Compound; Symmetry; System; Method; Remark; Result; experiment
monoclinic LiAuCa; #8; -; r2SCAN+SOC; -; atomic volume 21.6 Å3/atom; -
rhombohedral ordered InP0.5Sb0.5; #160; -; r2SCAN; without LO-TO splitting; highest-frequency Γ mode without LO–TO splitting 310 cm⁻¹; -
monoclinic bismuth sulfobromide; #11; under biaxial strain of +1.6% in the (100) plane; LDA; -; minimum optical phonon frequency ω_min at the Γ point (imaginary modes negative) 37.77 cm⁻¹; -
monoclinic iridium pernitride; #14; under biaxial strain of +2.4% in the (010) plane; MN15-L; -; calculated E_gap 0.26 eV; -
Sc5Ga3N8; R-3m; -; PET-MAD-S 1.6 (machine-learned potential); -; atomic volume 10.6 Å3/atom; -
rhombohedral Zn2Cd2MgSe5; #160; -; r2SCAN; -; "ρ_calc 4.985 g cm⁻³; ⟨d_NN⟩ 2.525 Å; lattice parameter a 4.165 Å; lattice parameter c 51.55 Å; avg. NN distance at the Se site (4 neighbors) 2.562 Å"; -
Nb4C3; C2/m; -; r2SCAN; -; average distance from the Nb site to its first coordination shell 2.214 Å; -
MnCo2Al; Fm-3m; -; AM05; -; net magnetization 1.00 Bohr magnetons per atom; saturation moment per atom = 1.01 μB (L2_1 Heusler)
tetragonal ordered Zn0.4Cd0.6Te; #119; -; PBEsol; -; heat of formation -0.38 eV atom⁻¹; -
CoPdPt2N; P4/mmm; -; r2SCAN+SOC; -; net magnetization 0.45 Bohr magnetons per atom; -
cubic NbAu3Te4; #215; -; PBEsol; without LO-TO splitting; highest-frequency Γ mode without LO–TO splitting 225 cm⁻¹; -
monoclinic HgAgPSe4; #7; -; SevenNet-l3i5+D3(BJ) (machine-learned potential); -; atomic volume 24.0 Å3/atom; -
tetragonal ordered Cd0.2Hg0.8Te; #119; -; PBEsol; -; "G_H 13.98 GPa; Hill Young's modulus E_H 37.73 GPa; elastic tensor component C11 65.43 GPa; elastic tensor component C12 24.47 GPa; elastic tensor component C13 36.25 GPa; elastic tensor component C33 51.16 GPa"; Cd0.2Hg0.8Te (alloy, F-43m): Young's modulus = 48.1 GPa (single crystal, (111) face, Bridgman-grown)
SnHfSi2O8; Cmm2; -; r2SCAN; -; electron effective mass m* 0.38 m0; -
orthorhombic Al3Ga2As3Sb2; #44; -; PET-MAD-S 1.6 (machine-learned potential); -; minimum optical phonon frequency ω_min at the Γ point (imaginary modes negative) 55.06 cm⁻¹; -
D022 InPd3; -; +2.25% strain applied along the [110] axis; r2SCAN; without LO-TO splitting; highest-frequency Γ mode without LO–TO splitting 197 cm⁻¹; -
triclinic AlScMnS2Se2; #1; -; TPSS; doubtful: it includes the strain energy of another functional's geometry; heat of formation -1.07 eV atom⁻¹; -
monoclinic RhBiI6; #5; -0.75% strain applied along the [100] axis; r2SCAN+D3(BJ); -; "strain energy per atom 0.163 meV/atom; σ_uniaxial (tensile > 0) -0.182 GPa"; -
Ca3Zn2Ga; P4/mmm; +1% biaxial strain in the (100) plane; PET-OMAD-S (machine-learned potential); -; "strain energy per atom 0.817 meV/atom; direction-averaged in-plane stress σ_ip (positive for tension) 0.556 GPa"; -
NbHfB2; Amm2; on the lattice of NbWB2; PBEsol; -; "density of electronic states g(E) within roughly 0.2 eV on either side of the Fermi level 0.363 states/eV per atom; mean Fermi velocity ⟨v_F⟩ 4.974 10⁵ m/s; polarization-averaged intraband plasma energy 5.106 eV; orientationally averaged ρλ figure of merit 11.25 10⁻¹⁶ Ω m²"; -
Cd3MnSe4; R3m; -; HSE12s; not the ground state; minimum optical phonon frequency ω_min at the Γ point (imaginary modes negative) 30.12 cm⁻¹; -
Sn4SeS5; Pm; -; rVV10; -; heat of formation -0.48 eV atom⁻¹; -
tetragonal ordered Mg0.5Cd0.5Y; #99; -; r2SCAN; -; atomic volume 27.1 Å3/atom; -
monoclinic InHg2AgSe4; #8; -; r2SCAN; -; heat of formation -0.38 eV atom⁻¹; -